| compound | space group | case | method | wavenumber below which vibrational modes carry 50% of the heat current [cm^-1] | wavenumber below which vibrational modes carry 90% of the heat current [cm^-1] |
|---|---|---|---|---|---|
| As₂Mg | I4₁22, #98 | evaluated at temperature T = 600 K | r2SCAN meta-GGA | 43 | 123 |
| ClGdO₄W | C2/m, #12 | evaluated at temperature T = 300 K | r2SCAN meta-GGA | 38 | 195 |
| MgO₄Te | P2₁/c, #14 | evaluated at temperature T = 300 K | r2SCAN meta-GGA | 100 | 215 |
| CdMg₅S₆ | C2/m, #12 | evaluated at temperature T = 600 K | r2SCAN meta-GGA | 57 | 235 |
| dysprosium chromite | Pnma, #62 | evaluated at temperature T = 600 K | r2SCAN+U | 65 | 264 |
| Al₂PSb | I4̄2d, #122 | evaluated at temperature T = 600 K | r2SCAN+rVV10 | 44 | 100 |
| Co₂F₆Sr | P3̄1m, #162 | evaluated at temperature T = 300 K | r2SCAN+U | 55 | 146 |
| BaGeO₆Pt | P312, #149 | evaluated at temperature T = 300 K | r2SCAN meta-GGA | 56 | 151 |
| CaCu₂O₄ | I4₁/a, #88 | evaluated at temperature T = 600 K | r2SCAN meta-GGA | 80 | 180 |
| NbO₈Sb₃ | Pc, #7 | evaluated at temperature T = 600 K | r2SCAN meta-GGA | 57 | 298 |
| magnesium metaborate | C2/c, #15 | evaluated at temperature T = 300 K | r2SCAN meta-GGA | 143 | 409 |
| half-Heusler HfPdSn | - | evaluated at temperature T = 600 K | r2SCAN meta-GGA | 63 | 135 |
| BaGaNdO₄ | P2₁2₁2₁, #19 | evaluated at temperature T = 600 K | r2SCAN meta-GGA | 45 | 151 |
| Sr3P3N7 | P2/c | at 600 K | r2SCAN meta-GGA | 62 | 543 |
| CuGeInS₄ | I4̄, #82 | evaluated at temperature T = 300 K | r2SCAN meta-GGA | 40 | 65 |
| AgKO₆P₂ | P2₁/c, #14 | evaluated at temperature T = 300 K | r2SCAN meta-GGA | 40 | 690 |
| MnRuSnTa | F4̄3m, #216 | evaluated at temperature T = 600 K | r2SCAN meta-GGA | 94 | 199 |
| Ba₃HfO₉Zr₂ | P3̄m1, #164 | evaluated at temperature T = 600 K | r2SCAN meta-GGA | 100 | 301 |
| Cu₃MoS₄ | P4̄3m, #215 | evaluated at temperature T = 300 K | r2SCAN meta-GGA | 37 | 77 |
| Cd₂CuGaSe₄ | I4̄2m, #121 | evaluated at temperature T = 300 K | r2SCAN+rVV10 | 28 | 71 |
| GaPSSe₃ | P1, #1 | evaluated at temperature T = 300 K | r2SCAN+rVV10 | 39 | 82 |
| AgF₄Sr | C2/m, #12 | evaluated at temperature T = 300 K | r2SCAN meta-GGA | 49 | 191 |
| Ga₂N₄Sr₃ | Pnna, #52 | evaluated at temperature T = 300 K | r2SCAN meta-GGA | 51 | 222 |
| pyrite-type manganese disulfide | - | evaluated at temperature T = 600 K | r2SCAN meta-GGA | 59 | 152 |